DFT results

Within optB88-vdW//rev-vdW-DF2, the reaction Ir(C2H4)2(acac)* → Ir(CH3C(O)CC(CH3)O)(C2H4)2* + H* on Ir(111) precovered with 7.4 Si per nm² (1.61 nm² cell, acac: acetylacetonate) (remark: the same calculation in rev-vdW-DF2 missed its lab check on clean surfaces' barriers; the clean surface's value is doubtful) is found to have a transition-state destabilisation relative to the clean surface, both energies referenced to the gas (positive = less stable) of 0.00 eV.

MoO2F2* + Zn* → MoO2F* + ZnF* over Mo(110) at an Zn precoverage of 14.3 per nm² (in-plane cell area 1.12 nm²) was studied in optB88-vdW//rev-vdW-DF2 (remark: the same calculation in rev-vdW-DF2 missed its lab check on clean surfaces' barriers; the clean surface's value is doubtful; the barrier may be too low, as DFT didn't follow the whole path; only an estimate, as no saddle converged), where its transition-state destabilisation relative to the clean surface, both energies referenced to the gas (positive = less stable) equals 3.03 eV.

Within RPBE//rev-vdW-DF2, the reaction Ru(CH2CHCH2)2(cod)* → Ru(CH2CHCH2)(CH2CHCH)(cod)* + H* on Ru(0001) precovered with 7.5 NH per nm² (1.59 nm² cell, cod: 1,5-cyclooctadiene) (remark: the layer has a lower arrangement that the search missed; it binds differently on the clean surface) is found to have a transition-state destabilisation relative to the clean surface, both energies referenced to the gas (positive = less stable) of 0.93 eV.

the reaction Rh(C2H4)2(Cp)* → Rh(C2H4)2* + (Cp)* on Rh(111) precovered with 5.1 O per nm² (1.57 nm² cell) was studied in RPBE//rev-vdW-DF2 (remark: the clean surface's value is doubtful; only an estimate, as no saddle converged), where its transition-state destabilisation relative to the clean surface, both energies referenced to the gas (positive = less stable) equals 0.77 eV.